| Compound | Symmetry | Method | Volume [Å³/atom] |
|---|---|---|---|
| PbLiNaGeS₄ | I4̄, #82 | LDA | 20.7 |
| V₃NbTi₂N₆ | R3, #146 | GGA-PBEsol | 9.2 |